First-principles data

Formula, Symmetry, Case, Theory, Remark, Result
breaking of the Si–O bond by aqueous HF in a Si(NH2)3-OSiH3 cluster representing silicon oxynitride, -, "plus 3 explicit H2O, etchant conc. 1 M, proceeding associatively", PBE0-D3(BJ)/SMD//B3LYP-D4, "this method missed its lab check; probably overstates the barrier, as another protonated group would leave first", largest free energy barrier at 25 °C measured from the reactants or any preceding on- or off-pathway minimum 75.2 kJ/mol; log10(k_Eyring/s⁻¹) per bond at 25 °C with 1 mol/L etchant -0.4
4H-SiC, P63mc, "F on C's site next to P on Si's site, 4H polytype, charge 0, C1 symmetry, local vibrational mode: the only one, mostly of atoms other than the defect's F and P, in a phonon gap", HSE06 at r2SCAN's lattice, "its lab check passed, but had no case like this", harmonic vibrational frequency 724 cm-1
the gas-phase ion-pair formation e⁻ + NiCl2(NMe3) → NiCl2⁻ + NMe3⁺ + e⁻, -, -, B2GP-PLYP-D3(BJ)//ωB97X-D3(BJ), not checked against measurements, thermochemical threshold at 0 K 5.75 eV
"clean, flat face-centered cubic Ir(110) surface", -, (1×1) slab, PBEsol + SOC + Boltzmann transport, the same calculation in r2SCAN missed its lab check, "1 − p, with p the Fuchs specularity parameter (0 for specular reflection) 0.445; one surface's contribution to (ρ − ρ0)d in a thick film, averaged over all current directions 3.27 μΩ cm nm; (ρ − ρ_bulk)·d per surface of a thick film, current parallel to [1-10] 2.46 μΩ cm nm; (ρ − ρ_bulk)·d per surface of a thick film, current parallel to [001] 4.07 μΩ cm nm; drift-momentum loss fraction 1 − p on electron scattering, as calculated before relaxation (specular = 0) 0.443; thickness-normalised excess resistivity Δρ·d for one surface of a thick film, 100% diffuse scattering 7.35 μΩ cm nm"